Computed values

Crystal	Space group	System	Functional	Remark	Work function [eV]
Au6AgSn8(10-11) slab	R-3, rhombohedral	13.1 Å thick layer	r2SCAN	-	4.41
Sc4RhNi2(0001) slab	R-3m, rhombohedral	21.6 Å thick layer	HSE06	-	2.73
V6Mo2Mn(001) slab	C2/m, monoclinic	6.3 Å thick layer	PBEsol	-	3.63
MgIrZn	-	(110) film, about 9 Å thick, with In for the outermost Mg	PBEsol	-	4.68
Ti3Cu4Ge2(10-10) slab	P-62m, hexagonal	5.3 Å thick layer	r2SCAN	-	3.77
ordered Mg2PdGa0.5Al0.5(11-20) slab	P-6m2, hexagonal	8.8 Å thick layer	BEEF-vdW	-	4.32
Rh2Zn4GeSi	P-6m2	(11-20) surface, 4.1 Å film	r2SCAN+SOC	-	4.66
FeIr4Zn	-	(110) slab, about 8 Å thick, with manganese in place of the outermost iron	r2SCAN	doubtful	5.09
CoCu4Al5(010) slab	C2/m, monoclinic	8.0 Å thick layer	PBEsol	-	4.74
TiPdSi(001) slab	Pnma, orthorhombic	14.7 Å thick layer	SCAN+rVV10	-	4.04
TiVCoAl	-	(110) film, about 8 Å thick, with Ga for the outermost Al	r2SCAN	doubtful	4.33
LaAg2Zn(11-20) slab	R-3m, rhombohedral	4.6 Å thick layer	optPBE-vdW	-	3.84
Ta2Ge(100) slab	Pnma, orthorhombic	13.6 Å thick layer	r2SCAN+SOC	-	3.58
Sc5Pt4Zn	P4/mmm	(101) surface, 13.0 Å film	HSE06	-	3.79
Cr3C(010) slab	Pnma, orthorhombic	9.9 Å thick layer	HSE06	-	4.33
ZrPt4Pd(010) slab	Cmcm, orthorhombic	17.8 Å thick layer	r2SCAN+SOC	-	4.72
ZrPtIn	F-43m	(110) surface, 11.2 Å film	HSE06	-	3.88
V10Mo	C2/m	(100) surface, 15.9 Å film	LDA	-	3.92
ZnAl3(010) slab	C2/m, monoclinic	5.6 Å thick layer	vdW-DF3-opt1	-	4.43
uranium nitride chloride (UNCl)	P4/nmm, tetragonal	(100) facet, 7.6 Å thick layer	PBEsol+SOC	doubtful	3.20
Mg4Pt2GaGe	-	(11-20) slab, ≈11-Å-thick layer, indices in the ordered crystal's lattice basis	vdW-DF3-opt1	-	4.36
ordered In0.5Ga0.5As(010) slab	Amm2, orthorhombic	8.2 Å thick layer	PBEsol	-	4.49
Ti6N5(110) slab	C2/m, monoclinic	12.8 Å thick layer	HSE06	-	3.22
Ti2Au2C(10-11) slab	R-3m, rhombohedral	10.5 Å thick layer	HISS	-	3.75